First-principles data

According to r²SCAN+rVV10//rev-vdW-DF2, SiI3CH2CHCH2* ⟶ SiI2CH2CHCH2* + I* at the Ni-terminated (100) facet of δ-phase Ni2Si (lattice constants b < a < c) (remark: not checked against measurements) has an energy change of the surface reaction, each species adsorbed on its own of -2.55 eV.